According to LDA, zinc-blende magnesium selenide (F-43m) has a volume of 25.3 Å³/atom.
At the LDA level, HgCs2ClBr3 (Immm) shows an E_form of -1.61 eV per atom.
At the MACE-MPA-0 (machine-learned potential) level, ZnNi6Mo (P4/mmm) shows an E_form of -0.14 eV per atom.
At the DD-RSH-CAM level, KInRuH6 (P312) shows a calculated smallest valence-to-conduction band gap at the same k-point of 4.526 eV.
According to WC, lead(IV) sulfide (Pnnm) has a volume of 27.5 Å³/atom.
According to vdW-DF, HfAg2In (P2/m) has a calculated VBM–CBM gap of 0.00 eV.
At the TASK level, ZnPbNa2F6 (Fm-3m) shows a direction-averaged hole mass mh (harmonic mean) of 0.846 m0.
According to SevenNet-0 (machine-learned potential), ordered Ti0.5Zr0.5Zn (P4/mmm) has a frequency of the lowest Γ-point optical mode (negative values denote imaginary frequencies) of 122.8 cm^-1.